{"compound": "α′-Ag₃In", "space_group": "Pm-3m, No. 221", "system": "sheared by +5.4% between the [110] and [001] axes", "method": "r²SCAN", "mean distance to the nearest neighbour [Å]": 2.905, "shortest distance from Ag to its first shell of neighbours [Å]": 2.905, "longest distance from Ag to its first shell of neighbours [Å]": 3.018}
{"compound": "AlIn₂Ga₂As₅", "space_group": "Cm, No. 8", "method": "PET-OMAD-S (machine-learned potential)", "formation energy [eV per atom]": -0.28}
{"compound": "ZnCuTeF", "space_group": "P4/nmm, No. 129", "method": "LDA", "volume [Å³ per atom]": 15.2}
{"compound": "Sc2S2Te", "space_group": "Immm", "method": "r²SCAN0", "calculated band gap [eV]": 2.51}
{"compound": "Ba2Sb2O5", "space_group": "P21/c", "method": "PBEsol", "volume [Å³ per atom]": 17.4}
{"compound": "Ca₂Rh₃Ni₂B₄", "space_group": "Fmmm, No. 69", "method": "SevenNet-0 (machine-learned potential)", "lowest optical phonon at the zone centre (negative if imaginary) [cm⁻¹]": 75.62}
{"compound": "NiAuIn", "space_group": "Imma, No. 74", "system": "under uniaxial strain of +3% in the [010] direction", "method": "MACE-MPA-0 (machine-learned potential)", "energy relative to the unstrained cell [meV/atom]": 3.122, "uniaxial stress, positive in tension [GPa]": 1.764}
{"compound": "MgGaAlSe2Te2", "space_group": "P1", "method": "SevenNet-0 (machine-learned potential)", "formation energy [eV per atom]": -0.73}
{"compound": "Ga₂Se₂Te", "space_group": "R-3m, No. 166", "method": "r²SCAN+rVV10", "calculated band gap [eV]": 0.00}
{"compound": "LaY₂F₃At₆", "space_group": "Cm, No. 8", "method": "HSE06+D3(BJ)", "bulk modulus [GPa]": 34}
{"compound": "Rh₂ZnGa", "space_group": "P4/mmm, No. 123", "method": "PBEsol", "calculated band gap [eV]": 0.00}
{"compound": "HgAlInSe₄", "space_group": "I-4, No. 82", "method": "PBEsol", "hole mass (harmonic mean over directions) [m_e]": 0.230, "shear modulus (Hill average) [GPa]": 16.36, "Young's modulus (Hill average) [GPa]": 41.97, "elastic constant C11 [GPa]": 46.21, "elastic constant C12 [GPa]": 20.66, "elastic constant C13 [GPa]": 27.87}
{"compound": "Ca₆SnO₈", "space_group": "Fm-3m, No. 225", "system": "in the unit cell of Cd₆SnO₈", "method": "r²SCAN", "mean distance to the nearest neighbour [Å]": 2.224, "mean distance from the Ca site to its 6 nearest neighbours [Å]": 2.352}
{"compound": "Al4Sn", "space_group": "I4/m", "method": "RPA@r²SCAN", "formation energy [eV per atom]": 0.11}
{"compound": "TiRe₃S₅Te₃", "space_group": "P3m1, No. 156", "method": "rVV10", "bulk modulus [GPa]": 42}
{"compound": "Hf2ZnN", "space_group": "C2/m", "method": "HSE06", "volume [Å³ per atom]": 15.6}
{"compound": "MgHg₂Zn₂Te₅", "space_group": "R3m, No. 160", "method": "r²SCAN", "mean electron effective mass [electron masses]": 0.07}
{"compound": "MgAg₂SiSe₂S₂", "space_group": "Pc, No. 7", "method": "PBEsol", "remark": "doubtful", "hole mass (harmonic mean over directions) [m_e]": 0.677}
{"compound": "BaMgAl₃", "space_group": "F222, No. 22", "method": "HSEsol", "density of states within about 0.4 eV of the Fermi level [states/eV per atom]": 0.297, "highest zone-centre vibration of the computed cell [cm⁻¹]": 337.1}
{"compound": "Ta₄W₂Ti₃", "space_group": "P-3m1, No. 164", "method": "EAM (force field)", "volume [Å³ per atom]": 17.5}
{"compound": "Si₅C", "space_group": "P3m1, No. 156", "method": "BLYP", "remark": "doubtful: it includes the strain energy of another functional's geometry", "formation energy [eV per atom]": 0.27}
{"compound": "Ta₄C₂SiGe", "space_group": "P-6m2, No. 187", "method": "HSE06", "volume [Å³ per atom]": 13.9}
{"compound": "La₆MoO₁₂", "space_group": "R-3, No. 148", "system": "under 4 GPa pressure", "method": "PET-MAD-S 1.6 (machine-learned potential)", "volume [Å³ per atom]": 15.5}
{"compound": "Ge₄AsP₃", "space_group": "I4mm, No. 107", "method": "r²SCAN", "density of states within about 0.4 eV of the Fermi level [states/eV per atom]": 0.209, "highest zone-centre vibration of the computed cell [cm⁻¹]": 334.2, "energy of mixing from GeP and GeAs in the I4mm structure [meV/atom]": 10.7}
{"compound": "L12 Fe3Pt", "space_group": "Pm-3m", "system": "+3% biaxial strain in the (111) plane", "method": "PBEsol", "net magnetic moment [μB per atom]": 2.12, "measured": "unstrained Fe3Pt (Cu3Au (L1_2) type, ordered, Pm-3m): saturation moment per atom = 2.2 μB (extrapolated to 0 K, magnetization)"}
{"compound": "LaCu₃", "space_group": "R-3m, No. 166", "system": "in the unit cell of SrCu₃", "method": "LDA", "density of states within about 0.2 eV of the Fermi level [states/eV per atom]": 0.667, "mean Fermi velocity [10⁵ m/s]": 4.263}
{"compound": "Sc₃Pd₂Mg₃Si", "space_group": "P-62m, No. 189", "method": "PBEsol", "remark": "without LO-TO splitting", "highest zone-center phonon frequency [cm⁻¹]": 341}
{"compound": "CdZn₃SeTe₃", "space_group": "R3m, No. 160", "method": "LDA", "mean electron effective mass [electron masses]": 0.06}
{"compound": "InGa₂B₂Sb₅", "space_group": "R3m, No. 160", "system": "under 1.5 GPa pressure", "method": "LDA", "calculated band gap [eV]": 0.00}
{"compound": "Mg3Pb4S7", "space_group": "R-3m", "system": "+2.25% uniaxial strain along [0001], other dimensions held", "method": "PBEsol", "density of states within about 0.4 eV of the Fermi level [states/eV per atom]": 0.051, "energy relative to the unstrained cell [meV/atom]": 3.903, "uniaxial stress, positive in tension [GPa]": 2.489}
{"compound": "CsAgHgSe₂", "space_group": "I-4m2, No. 119", "method": "RPA@r²SCAN", "formation energy [eV per atom]": -0.64}
{"compound": "BaSrAg₂Ga₆", "space_group": "Amm2, No. 38", "method": "PBEsol", "formation energy [eV per atom]": -0.40}